DFT results

PBE gives hexagonal Co1 Cu1 Sn2 (space group P-6m2, no. 187) (-3% uniaxial strain along [11-20], other dimensions held) a near-Fermi-level density of states (DOS, window half-width ≈ 0.2 eV) of 0.741 states/eV per atom, a ΔE vs. the undeformed cell of 7.163 meV/atom and a uniaxial normal stress (compression negative) of -4.159 GPa.
r2SCAN gives an atomically thin sheet of NbS2 (niobium disulfide) (+6% biaxial strain in its plane) a near-Fermi-level density of states (DOS, window half-width ≈ 0.2 eV) of 1.086 states/eV per atom, a ΔE vs. the undeformed cell of 99.31 meV/atom and a mean in-plane 2D stress (positive = tensile) of 7.276 N/m.
PBE gives trigonal Al2 C1 Hf4 N1 (space group P-3m1, no. 164) (-2.4% biaxial strain in the (0001) plane, other dimensions held) a near-Fermi-level density of states (DOS, window half-width ≈ 0.2 eV) of 0.341 states/eV per atom and a mean in-plane stress σ_∥ (positive = tensile) of -9.308 GPa.
LDA (VWN) gives Fe2PtNi (space group Pmmm) a near-Fermi-level density of states (DOS, window half-width ≈ 0.2 eV) of 0.691 states/eV per atom, a ⟨v_F⟩ of 3.700 10⁵ m/s, a spin polarisation of the electronic states near the Fermi level of -35.55 % and a largest on-site spin moment of 2.643 Bohr magnetons.